non-crystalline HfO2 carrying 6.7 fluorine atoms per nm² of surface, O atom (bonded to C, and to Hf of the surface; accepting an H bond from O) of intact adsorbed acetylacetone (enol), adsorbate coverage of 0.84 per nm² / r2SCAN on r2SCAN+rVV10 geometries (remark: one small patch, and a learned potential made the glass; the surface is metastable, as it has a lower form) / Bader charge on O in the ground state: -1.24 e / Bader atomic charge q(O) in the core-hole final state, hole charge counted: -0.75 e / gain in QTAIM electron population of the adsorbate due to the core hole (exaggerates the charge transfer): 0.12